According to DFT-r2SCAN, Ge substituting for Si in Fe2Al3Si (space group Fd-3m) (1 in 4) has a lattice constant a of 10.70 Å, a mean distance from the doped site to its 12 nearest neighbours of 2.526 Å and a change in volume per atom of 1.032 %.